Simulation summary

Formula & System & Functional & Remark & Result \\
\hline
electron-induced heterolytic dissociation Ru(CO)2(N2) → Ru(CO)2⁻ + N2⁺ in the gas phase & - & r2SCAN-D4//ωB97X-D3(BJ) & not checked against measurements & 0 K thermochemical threshold energy 15.06 eV \\
the reaction Ru(chd)(CO)3* → Ru(CO)3* + chd* on Ru(0001) precovered with 3.8 NH per nm² & 1.59 nm² cell, chd: 1,3-cyclohexadiene & RPBE//rev-vdW-DF2 & the barrier may be too high, as the path starts above the reactants' lowest state; only an estimate, as no saddle converged & energy barrier for the surface reaction from the adsorbed initial state 1.78 eV; ETS relative to the gas-phase reactant 1.23 eV \\
diamond cubic Si & interstitial gold (Au_i) diffusion, path: the lowest for long-range travel, charge +1 & r2SCAN & this method missed its lab check & lowest eigenvalue of the saddle-point elastic dipole tensor relative to the orientation-averaged ground state (positive for lattice expansion) -3.1 eV; middle eigenvalue of ΔP = P_saddle − ⟨P_ground state⟩, with ⟨ ⟩ the average over orientations (positive for lattice expansion) -1.9 eV; max. principal value of the migration dipole tensor, transition state minus orientational average of the ground state (> 0 for expansion) -1.9 eV \\
bare Rh(111) & C atom (in C10H10Co2O4; bonded to C and 2 Co, and to 3 Rh of the surface) of reacted dicobalt hexacarbonyl tert-butylacetylene (split into C10H10Co2O4 (on Rh) and 2 × CO (on Rh)), coverage 1.01 per nm² & RPBE ΔSCF on r2SCAN+rVV10 geometries & its lab check passed, but had no case like this; other products may be lower & Fermi-referenced C 1s XPS binding energy calibrated to a single measured peak 284.08 eV \\
amorphous oxide with a metal composition of In:Ga:Zn = 1:1:2 & In atom (bonded to 5 O; 3.76 Å from the defect) at an O vacancy holding one H (charge +1; as H on metal; the missing O was bonded to 1 In and 2 Zn; nearest metals Zn at 1.8 Å, In at 2.0 Å, Zn at 2.8 Å, Zn at 2.9 Å and Zn at 3.0 Å) & LAK on r2SCAN geometries & such values missed their lab check, which had only other elements; a learned potential made the glass & QCC C_Q for In-115 282 MHz \\
dried amorphous SiO2 with 1.4 × 10¹⁴ free OH/cm² and strained, exposed surface Si & reaction SiH3Me → SiH2Me* + H* (opening one of the surface's Si-O bonds; SiH3Me = methylsilane), slab cell with a surface area of 1.45 nm² & r2SCAN+rVV10 & one patch of a glass that a learned potential made; the slab has a lower form & length of the new Si-O bond in the product 1.66 Å; length of the new H-Si bond in the product 1.45 Å \\
Al adatom on Pt(111) & adsorption only, no surface reaction & RPBE & the same calculation in r2SCAN+rVV10 missed its lab check & energy required to remove the adatom from the surface to vacuum as a free atom 4.42 eV \\
monoclinic HfO2(-111) hydroxylated to 2.3 OH/nm² at terminal sites and 2.3 OH/nm² at bridging sites & aniline adsorbed, 1.31 nm² supercell, gas pressure 10 Pa & transition-state theory on ωB97M-V//r2SCAN+rVV10 & not checked against measurements & log10 of the equilibrium fractional coverage by the intact molecule at 250 °C, ignoring reactions 0.0 \\